Simulation summary

With MACE-MPA-0 (machine-learned potential), we obtain for Rb2Bi2O5 (P1, no. 1) (remark: doubtful: the cells may differ in a second way, such as a distortion that only some of them made, so their differences needn't come from the stated change) a K_0 of 23 GPa.